| crystal | case | theory | remark | mean harmonic wavenumber weighted by IR intensity [cm-1] |
|---|---|---|---|---|
| (101)-oriented alpha-cristobalite SiO2 with 4.9 Q3 Si-OH surface sites per nm² | band of the Si-O stretch of OH bonded to Si (mixed with the bend of OH bonded to Si; motion of the slab's own bonds; the lower in wavenumber of 2 such; 2 modes per cell) at the reacting site before the step B-O-H* + Hf(NMe2)4 → B-O-Hf(NMe2)3* + HNMe2 (earlier: BCl3 binds at O-H and loses Cl as HCl, then H2O replaces the grafted group's Cl with OH, releasing HCl (twice)), simulation cell of 1.6 nm² | rev-vdW-DF2 | such values missed their lab check in r2SCAN+rVV10 | 922 |